Formula & Space group & Case & Theory & Result \\
\hline
Zr2Nb2Zn & I4/mmm & - & TASK & electronic DOS in a window of about ±0.2 eV centered on the Fermi energy 0.959 states/eV per atom \\
NbTe2Cl2 & C2/m & - & rVV10 & electronic DOS in a window of about ±0.2 eV centered on the Fermi energy 0.383 states/eV per atom \\
BaCuAl2 & R-3m & - & PBEsol & electronic DOS in a window of about ±0.2 eV centered on the Fermi energy 0.784 states/eV per atom; Fermi velocity averaged over the Fermi surface 4.151 10⁵ m/s; shear modulus (VRH average) 29.89 GPa; isotropic Young's modulus in the Voigt–Reuss–Hill (VRH) scheme 74.18 GPa; c11 114.2 GPa; c12 26.53 GPa \\
Ti3MoC2N2 & P4mm & - & HSE06 & electronic DOS in a window of about ±0.2 eV centered on the Fermi energy 0.344 states/eV per atom \\
NbV2SiC4 & P3m1 & - & r2SCAN+D3(BJ) & electronic DOS in a window of about ±0.2 eV centered on the Fermi energy 0.575 states/eV per atom \\
ZrNbGaC & P-6m2 & - & HISS & electronic DOS in a window of about ±0.2 eV centered on the Fermi energy 0.259 states/eV per atom \\
La5SbP4 & Immm & - & PBEsol & electronic DOS in a window of about ±0.2 eV centered on the Fermi energy 0.159 states/eV per atom; shear modulus (VRH average) 41.60 GPa; isotropic Young's modulus in the Voigt–Reuss–Hill (VRH) scheme 104.7 GPa; Voigt-Reuss-Hill Poisson ratio ν_VRH 0.258; aggregate compressional wave velocity VP 4.785 km/s; shear sound speed (polycrystalline) 2.733 km/s \\
NbAl & P4/nmm & - & BLYP & electronic DOS in a window of about ±0.2 eV centered on the Fermi energy 0.773 states/eV per atom; Fermi velocity averaged over the Fermi surface 3.543 10⁵ m/s \\
Y3GaSe2 & Immm & +1% biaxial strain in the (001) plane & PBEsol & electronic DOS in a window of about ±0.2 eV centered on the Fermi energy 0.237 states/eV per atom; strain energy 2.011 meV/atom; mean in-plane normal stress in the tension-positive convention 1.352 GPa \\
Si2CGe & P-4m2 & -1.5% uniaxial strain parallel to [100] & PBEsol & electronic DOS in a window of about ±0.2 eV centered on the Fermi energy 0.148 states/eV per atom; strain energy 0.990 meV/atom; stress along the uniaxial loading direction (positive for tension) -1.261 GPa \\
CaAu3SnGe & P-6m2 & - & r2SCAN & electronic DOS in a window of about ±0.2 eV centered on the Fermi energy 0.413 states/eV per atom; c11 35.92 GPa; c12 111.4 GPa; c13 73.96 GPa; c33 144.9 GPa; c44 -0.20 GPa \\
ScNi5 & F-43m & -0.8% biaxial strain in the (111) plane & r2SCAN & electronic DOS in a window of about ±0.2 eV centered on the Fermi energy 1.281 states/eV per atom; strain energy 1.615 meV/atom; mean in-plane normal stress in the tension-positive convention -2.801 GPa \\
Mg2LaPtGa & I4mm & - & mBEEF & electronic DOS in a window of about ±0.2 eV centered on the Fermi energy 0.588 states/eV per atom \\
SrZn2In & F-43m & - & PBEsol & electronic DOS in a window of about ±0.2 eV centered on the Fermi energy 0.346 states/eV per atom; c11 55.41 GPa; c12 35.27 GPa; c44 -7.23 GPa; isotropically averaged Drude plasma energy 6.322 eV; orientationally averaged ρλ figure of merit 12.64 10⁻¹⁶ Ω m² \\
CaLaRh2 & Fm-3m & - & WC & electronic DOS in a window of about ±0.2 eV centered on the Fermi energy 0.510 states/eV per atom; Fermi velocity averaged over the Fermi surface 5.363 10⁵ m/s \\
CuGeSbTe & R3m & +1.2% shear, axes [0001] and [11-20] & HISS & electronic DOS in a window of about ±0.2 eV centered on the Fermi energy 0.061 states/eV per atom; strain energy 0.328 meV/atom; shear stress component 0.326 GPa \\